Simulation summary

With PET-MAD-S 1.6 (machine-learned potential), we obtain for Sc3InAl2N6 in P4mm (+1.6% biaxial strain in the (001) plane, other dimensions held) a lowest zone-center optical phonon frequency (negative if imaginary) of -192.8 cm-1. Calculations on YTaO4 (yttrium orthotantalate) in Cmmm with SevenNet-0 (machine-learned potential) yield a lowest zone-center optical phonon frequency (negative if imaginary) of -51.09 cm-1. With PBEsol, we obtain for InGaSb2 in P3m1 (uniaxial strain ε = +2% along [11-20]) a lowest zone-center optical phonon frequency (negative if imaginary) of 28.33 cm-1. Calculations on Nb3Al5 in Pmmm with PET-OMAD-S (machine-learned potential) yield a lowest zone-center optical phonon frequency (negative if imaginary) of 141.2 cm-1. Calculations on fully lithiated graphite (LiC6) (+3% (0001) biaxial strain) with GFN1-xTB (tight binding) yield a lowest zone-center optical phonon frequency (negative if imaginary) of 191.4 cm-1. Calculations on Ba2ZrSnO6 in P4/mmm with MACE-MPA-0 (machine-learned potential) yield a lowest zone-center optical phonon frequency (negative if imaginary) of 72.82 cm-1. With MACE-MPA-0 (machine-learned potential), we obtain for La2ScBiO6 in Fm-3m a lowest zone-center optical phonon frequency (negative if imaginary) of -288.0 cm-1. Calculations on Ga2Al2N3Sb in Pm with PET-OMAD-S (machine-learned potential) yield a lowest zone-center optical phonon frequency (negative if imaginary) of 78.46 cm-1. Calculations on MoSSe in P-6m2 (uniaxial strain ε = -1.6% along [1-100]) with GFN1-xTB (tight binding) (remark: doubtful: it relaxed to a cell whose proportions differ from the given one's by over 8%) yield a lowest zone-center optical phonon frequency (negative if imaginary) of 18.44 cm-1. Calculations on rock-salt HfN in Fm-3m (+2.4% biaxial strain in the (001) plane, other dimensions held) with PET-OMat-S (machine-learned potential) yield a lowest zone-center optical phonon frequency (negative if imaginary) of 415.4 cm-1. Calculations on PtPd3CuAl3 in P4mm with PET-OMat-S (machine-learned potential) yield a lowest zone-center optical phonon frequency (negative if imaginary) of 63.64 cm-1. Calculations on TiSiC2 in P3m1 with MACE-MPA-0 (machine-learned potential) yield a lowest zone-center optical phonon frequency (negative if imaginary) of 94.57 cm-1.